Calculated properties

Q: What does r²SCAN+rVV10 give for GeTe₂ (germanium ditelluride) in I4̄2d, #122 (absolute temperature 300 K)?
A: The third-order anharmonic force in classically sampled thermal configurations as a percent of the harmonic force is 19, the 4ph percentage of the scattering rate of heat-carrying modes is 13 and the percentage contribution of tunneling to thermal conductivity is 5.

Task: estimate the DFT-r2SCAN result for Y₆MnSi₂S₁₄ in P3, #143 (absolute temperature 300 K).
Answer: third-order anharmonic force in classically sampled thermal configurations as a percent of the harmonic force 16, 4ph percentage of the scattering rate of heat-carrying modes 7 and percentage contribution of tunneling to thermal conductivity 14